Calculated properties

| formula | space group | functional | average volume per atom [Å^3/atom] |
|---|---|---|---|
| LiPS<sub>2</sub> | P-3m1, #164 | DFT (PBEsol) | 16.0 |
| GaAl2N3 | Cm | PET-OMAD-S (machine-learned potential) | 10.8 |